- Ga₃PAs₂ [P3m1, #156], on the lattice of Al3PAs2: DFT-PBEsol CBM effective mass 0.04 m0
- ferroelectric orthorhombic zirconium(IV) oxide, -2% biaxial strain in the (001) plane: DFT (r2SCAN) (remark: doubtful) CBM effective mass 1.18 m0
- Hf₃N₂O₃ [Cmcm, #63], -2.25% uniaxial strain along [100]: DFT (r2SCAN) CBM effective mass 0.93 m0
- Ga₂PAs [Cm, #8], -1% biaxial strain in the (100) plane: DFT-PBEsol (remark: doubtful) CBM effective mass 0.08 m0
- Al₂SbBi [Pm, #6], Pm order with 44% unlike pairs: DFT-PBE CBM effective mass 0.04 m0
- W₄SSe₇ [P3m1, #156], +0.8% biaxial strain in the (0001) plane: DFT (LDA) CBM effective mass 0.48 m0
- Pb₂RbPBr₂ [P-6m2, #187]: RPBE CBM effective mass 0.21 m0
- NbTaLi₂O₆ [R3, #146], -2% biaxial strain in the (0001) plane: DFT-PBEsol (remark: doubtful: differences from other cells or methods may come from unequal k-meshes, smearings or other settings) CBM effective mass 1.22 m0
- WTiLi₂F₁₂ [R-3m, #166], +3% biaxial strain in the (0001) plane, other dimensions held: DFT (LDA) (remark: doubtful) CBM effective mass 8.36 m0
- HfSi₂N₄ [R3m, #160]: GFN1-xTB (tight binding) CBM effective mass 2.78 m0
- Ba₂Sb₂O₅ [P2₁/c, #14], +2% biaxial strain in the (001) plane: DFT (r2SCAN) CBM effective mass 0.56 m0
- TiSiC₂ [R3m, #160], +1.6% uniaxial strain along [0001], other dimensions held: DFT-PBEsol (remark: doubtful) CBM effective mass 0.80 m0
- Sc₅GaN₆ [P-6m2, #187]: DFT-PBEsol CBM effective mass 0.51 m0
- La2YAl3O9 [P-3m1], -0.8% uniaxial strain along [11-20]: DFT (r2SCAN) CBM effective mass 0.53 m0
- SnSb₂Te₄, ultrathin sheet: DFT (LDA) CBM effective mass 0.09 m0
- TiZr₂HfO₈ [Pm, #6]: DFT-PBEsol CBM effective mass 1.16 m0
- Al₈AsP₃Sb₄ [R3m, #160], +1% uniaxial strain along [11-20]: DFT-PBEsol (remark: doubtful: the gap is so narrow that the bands may be inverted) CBM effective mass 0.16 m0
- LiGeNbO₅ [Pnma, #62], -1.5% uniaxial strain along [100], other dimensions held: DFT-PBE (remark: doubtful) CBM effective mass 1.77 m0
- NbTaK₂O₆ [R3m, #160], -1.5% biaxial strain in the (0001) plane: DFT-PBE CBM effective mass 0.50 m0
- AlIn₃Sc₂N₆ [Pm, #6], +2% uniaxial strain along [100]: DFT (r2SCAN) CBM effective mass 0.33 m0
- Zr₃HfS₈ [P-43m, #215]: DFT-PBEsol CBM effective mass 0.36 m0
- hafnium titanate [I-4m2, #119], +1.5% biaxial strain in the (110) plane: RPBE (remark: doubtful) CBM effective mass 0.88 m0
- scandium orthotantalate [Pmn2₁, #31]: DFT (r2SCAN) CBM effective mass 0.91 m0
- NiRb₂Te₂ [Immm, #71]: DFT-PBE CBM effective mass 0.55 m0
- Mo2SeS3, sheet, +1.6% uniaxial strain along a shortest lattice vector: DFT-PBE CBM effective mass 0.47 m0
- Ge3Si3N8 [R3]: DFT (r2SCAN) CBM effective mass 0.35 m0
- tripotassium phosphide [P6₃/mmc, #194], +3.6% shear strain between [1-100] and [0001]: DFT (LDA) CBM effective mass 0.14 m0
- MoSeTe [Pmmn, #59]: DFT-PBEsol (remark: doubtful) CBM effective mass 0.55 m0
- MgCdZn2O4 [P3m1], -1.5% biaxial strain in the (0001) plane: PBE+D3(BJ) CBM effective mass 0.17 m0
- AlLaSc₂O₆ [R3, #146]: DFT-PBEsol CBM effective mass 1.21 m0
- yttrium indate [R3c, #161]: WC CBM effective mass 0.38 m0
- Al₃As₂Sb [C222, #21]: DFT (r2SCAN) CBM effective mass 0.21 m0